Calculated properties

formula	space group	system	lab value	method	result
SbAlPAs	R3m	-	-	SevenNet-l3i5 (machine-learned potential)	volume per atom 28 A^3/atom
dimanganese arsenide	P4/nmm	at the lattice parameters of Mn2Sb	unstrained Mn2As (tetragonal, P4/nmm): ordered moment 3.5 μB (for Mn, 290 K, Mn II site)	r2SCAN	D(E) averaged from about 0.2 eV below to about 0.2 eV above E_F 0.667 states/eV per atom; spin polarization near the Fermi level -46.69 %; maximum site-projected spin moment 4.306 μ_B